Simulation summary

We ran r²SCAN+rVV10 on C₉H₁₈N₂O₃S [No. 4] and found that its b-axis hole effective mass is 6.6 m₀, its valence-band hole effective mass at an angle of 23° to the reciprocal axis a* is 8.0 m₀ and its effective hole mass 9° away from the [101̄] direction is 10 m₀.